Simulation summary

[r2SCAN] orthorhombic Rb2AlH2F3 (#65): density = 2.96 g/cm³, energy above competing phases = 27 meV/atom, cohesive energy = 3.77 eV/atom
[r2SCAN] tetragonal MnZn2Ga (#123): density = 7.59 g/cm³, energy above competing phases = -2 meV/atom, cohesive energy = 2.38 eV/atom, states at Fermi level = 0.31 per eV per atom
[r2SCAN] Cu3GaS4 (I-42m): density = 4.50 g/cm³, energy above competing phases = 0 meV/atom, cohesive energy = 3.80 eV/atom, states at Fermi level = 0.73 per eV per atom
[r2SCAN] tetragonal YPd2Si2 (#139): density = 7.01 g/cm³, energy above competing phases = -70 meV/atom, cohesive energy = 5.31 eV/atom, states at Fermi level = 0.42 per eV per atom